Computed values

## orthorhombic ZrCdAg$_{2}$Se$_{2}$Te$_{2}$ (space group Fmm2, #42)
PET-OMAD-S (machine-learned potential) results
formation enthalpy: -0.4 eV per atom

## orthorhombic magnesium gallium oxide (space group Cmcm, #63)
HSE06 results
formation enthalpy: -2.1 eV per atom

## rhombohedral ordered Cd$_{0.2}$Hg$_{0.6}$Zn$_{0.2}$S (space group R3m, #160)
r2SCAN results
formation enthalpy: -0.5 eV per atom

## tetragonal AgPtZn$_{2}$ (space group P4/mmm, #123)
HSE06 results
remark: doubtful: it includes the strain energy of another functional's geometry
formation enthalpy: -0.4 eV per atom

## monoclinic ordered Mg$_{0.25}$Cd$_{0.75}$Se$_{0.25}$Te$_{0.75}$ (space group Cm, #8)
r2SCAN-L results
formation enthalpy: -0.7 eV per atom

## tetragonal Ti$_{2}$WTa$_{2}$ (space group I4mm, #107)
HSE06 results
remark: doubtful: it includes the strain energy of another functional's geometry
formation enthalpy: 0.1 eV per atom

## orthorhombic TaZn$_{2}$N$_{3}$ (space group Cmc2$_{1}$, #36)
HSE06 results
formation enthalpy: -0.6 eV per atom

## vacancy-ordered double perovskite cesium titanium(IV) chloride
PET-OMAD-S (machine-learned potential) results
formation enthalpy: -1.9 eV per atom
measured: formation enthalpy -1797 kJ/mol

## orthorhombic GaAlSrS$_{4}$ (space group I222, #23)
HSE06 results
formation enthalpy: -1.5 eV per atom

## AgTaSe3 (space group Cmcm)
TPSS results
remark: doubtful: it includes the strain energy of another functional's geometry
formation enthalpy: -0.5 eV per atom

## cubic PdLaP (space group F-43m, #216)
SCAN+rVV10 results
formation enthalpy: -1.1 eV per atom

## NbTi3Si4 (space group Pm)
PBEsol results
formation enthalpy: -0.8 eV per atom

## monoclinic ZnMgCs$_{2}$STe$_{2}$ (space group Cm, #8)
PET-OMAD-S (machine-learned potential) results
formation enthalpy: -1.0 eV per atom

## cubic Ni$_{4}$PtZr (space group F-43m, #216)
MACE-MPA-0 (machine-learned potential) results
formation enthalpy: -0.5 eV per atom

## trigonal SrGeTeO$_{6}$ (space group P312, #149)
SevenNet-l3i5 (machine-learned potential) results
formation enthalpy: -1.8 eV per atom

## hexagonal AlCuZr (space group P-6m2, #187)
HSE06 results
formation enthalpy: -0.4 eV per atom

## orthorhombic In$_{2}$Ag$_{3}$Au (space group Amm2, #38)
N12 results
formation enthalpy: -0.1 eV per atom

## monoclinic YScLi$_{2}$Se$_{4}$ (space group P2/m, #10)
WC results
formation enthalpy: -1.7 eV per atom

## PtAgCu3 (space group R3m)
vdW-DF-C09 results
remark: doubtful: it includes the strain energy of another functional's geometry
formation enthalpy: 0.0 eV per atom

## monoclinic SnLi$_{2}$Cs$_{2}$O$_{4}$ (space group C2/m, #12)
r2SCAN results
formation enthalpy: -1.8 eV per atom

## ScPdGa (space group P-6m2)
HSE06 results
formation enthalpy: -1.0 eV per atom

## Zn5HgS2Te4 (space group P3m1)
OFR2 results
remark: doubtful: it includes the strain energy of another functional's geometry
formation enthalpy: -0.5 eV per atom

## hexagonal GaZnTi (space group P-6m2, #187)
LDA results
formation enthalpy: -0.4 eV per atom

## cubic PtRhGe (space group F-43m, #216)
PBEsol results
formation enthalpy: -0.5 eV per atom

## trigonal ordered Hf$_{0.75}$Zr$_{0.25}$S$_{2}$ (space group P-3m1, #164)
LDA results
formation enthalpy: -1.8 eV per atom

## Zr2BC (space group Amm2)
RPA@r2SCAN results
formation enthalpy: -0.5 eV per atom

## trigonal Ge$_{5}$Si$_{7}$ (space group P3m1, #156)
r2SCAN results
formation enthalpy: 0.0 eV per atom

## BaSeS (space group Cmcm)
PBEsol results
remark: doubtful: it includes the strain energy of another functional's geometry
formation enthalpy: -1.4 eV per atom

## Li2AuCuTe2 (space group P-6m2)
r2SCAN results
formation enthalpy: -0.5 eV per atom

## tetragonal AuPdPtHf (space group I-4m2, #119)
PBEsol results
formation enthalpy: -0.8 eV per atom

## tetragonal In$_{3}$AuBa (space group I4mm, #107)
r2SCAN results
formation enthalpy: -0.6 eV per atom

## monoclinic HgCd$_{5}$Se$_{2}$Te$_{4}$ (space group C2, #5)
r2SCAN results
formation enthalpy: -0.5 eV per atom